Computed values

According to r²SCAN+rVV10, PbI2 (I-42d) has an energy of formation of -0.51 eV/atom. Experimentally, PbI2 (CdI2 type, P-3m1) has a formation enthalpy of -175 kJ/mol.